According to PBEsol, Al5AgNi4 in #123 has a c33 of 180.1 GPa, a c44 of 95.73 GPa, a Hill-averaged Poisson ratio of 0.312, an aggregate compressional wave velocity V_P of 6.187 km/s, a transverse elastic wave velocity in the polycrystal of 3.236 km/s and a Debye temperature Θ_D from the average sound velocity of 463.7 K.
According to PBEsol, TiYSb in #129 has a c33 of 167.3 GPa, a c44 of 51.01 GPa, an isotropically averaged Drude plasma energy of 2.939 eV, a basal-plane Drude plasma energy ħω_p of 3.376 eV, a Drude plasma energy ħω_p along the c axis of 1.767 eV and an orientationally averaged ρλ figure of merit of 16.13 10⁻¹⁶ Ω m².
At the HSE12 level, RhTa5 in #123 shows a c33 of 315.1 GPa, a c44 of 93.22 GPa, a Hill-averaged Poisson ratio of 0.356, an aggregate compressional wave velocity V_P of 4.479 km/s, a transverse elastic wave velocity in the polycrystal of 2.119 km/s and a Debye temperature Θ_D from the average sound velocity of 274.8 K.
At the HSE06 level, Hf2SiB6 in #191 shows a c33 of 331.9 GPa, a c44 of 187.9 GPa, a Hill-averaged Poisson ratio of 0.167, an aggregate compressional wave velocity V_P of 7.061 km/s, a transverse elastic wave velocity in the polycrystal of 4.465 km/s and a Debye temperature Θ_D from the average sound velocity of 686.0 K.
At the PBEsol level, Sc3Sb2Te in #164 shows a c33 of 104.0 GPa, a c44 of 58.09 GPa, an isotropically averaged Drude plasma energy of 3.643 eV, a basal-plane Drude plasma energy ħω_p of 3.769 eV, a Drude plasma energy ħω_p along the c axis of 3.375 eV and an orientationally averaged ρλ figure of merit of 22.23 10⁻¹⁶ Ω m².
According to PBEsol, Ni4Cr in #87 has a c33 of 346.9 GPa, a c44 of 171.2 GPa, a Hill-averaged Poisson ratio of 0.297, an aggregate compressional wave velocity V_P of 6.688 km/s, a transverse elastic wave velocity in the polycrystal of 3.593 km/s and a Debye temperature Θ_D from the average sound velocity of 546.9 K.
According to PBEsol, In3NPAs in #156 has a c33 of 140.1 GPa, a c44 of 24.88 GPa, a Hill-averaged Poisson ratio of 0.330, an empirical Vickers hardness estimate of 4.151 GPa, an aggregate compressional wave velocity V_P of 4.378 km/s and a transverse elastic wave velocity in the polycrystal of 2.205 km/s.
According to PBEsol, Fe3Ir3CrV in #187 (remark: doubtful) has a c33 of 496.7 GPa, a c44 of 160.1 GPa, a Hill-averaged Poisson ratio of 0.231, an aggregate compressional wave velocity V_P of 5.910 km/s, a transverse elastic wave velocity in the polycrystal of 3.495 km/s and a Debye temperature Θ_D from the average sound velocity of 501.1 K.
At the r2SCAN level, ordered In0.8Ga0.2P0.2Sb0.8 in #160 shows a c33 of 93.43 GPa, a c44 of 21.45 GPa, a Hill-averaged Poisson ratio of 0.295, an empirical Vickers hardness estimate of 3.374 GPa, an aggregate compressional wave velocity V_P of 3.773 km/s and a transverse elastic wave velocity in the polycrystal of 2.035 km/s.
At the PBEsol level, Al4PdSi in #123 shows a c33 of 112.8 GPa, a c44 of 60.94 GPa, a Hill-averaged Poisson ratio of 0.381, an aggregate compressional wave velocity V_P of 5.842 km/s, a transverse elastic wave velocity in the polycrystal of 2.559 km/s and a Debye temperature Θ_D from the average sound velocity of 332.4 K.
At the HSE06 level, NiIrV in #194 shows a c33 of 602.5 GPa, a c44 of 92.99 GPa, a Hill-averaged Poisson ratio of 0.321, an aggregate compressional wave velocity V_P of 5.804 km/s, a transverse elastic wave velocity in the polycrystal of 2.980 km/s and a Debye temperature Θ_D from the average sound velocity of 430.0 K.
According to PBEsol, RuNi2Si3 in P4/mmm has a c33 of 342.7 GPa, a c44 of 64.39 GPa, a Hill-averaged Poisson ratio of 0.371, an aggregate compressional wave velocity V_P of 6.459 km/s, a transverse elastic wave velocity in the polycrystal of 2.928 km/s and a Debye temperature Θ_D from the average sound velocity of 435.9 K.